Calculated properties

r²SCAN gives V2Mg3O8 in Cmce an electronic dielectric constant of 3.57. r²SCAN gives stibnite Sb2S3 in Pnma an electronic dielectric constant of 11.17. Experimentally, it has an electronic permittivity of 7.2 (orthorhombic, in the basal plane). PBEsol+U predicts that Ti2FeO5 in Cmcm has an electronic dielectric constant of 6.19, a lowest Γ-point optical vibrational wavenumber of 94 cm^-1 and a highest zone-centre phonon wavenumber with the longitudinal-optical (LO) correction of 830 cm^-1. r²SCAN gives ilmenite-type CuVO3 in R-3 an electronic dielectric constant of 18.10.